Crystal, System, Functional, Remark, "log₁₀ Dq (cm² s⁻¹), q = +1, at 100 °C", "log₁₀ Dq (cm² s⁻¹), q = +1, at 200 °C", "log₁₀ Dq (cm² s⁻¹), q = +1, at 300 °C", "log₁₀ Dq (cm² s⁻¹), q = +1, at 400 °C"
H interstitial in amorphous InGaZnO₄ (cooling rate 270 K/ps), 168-atom sample no. 1, HISS + transition-state theory with r2SCAN prefactors, "a learned potential made the glass; the activation energy is too high, to judge by measurements", -20.7, -16.5, -13.8, -11.9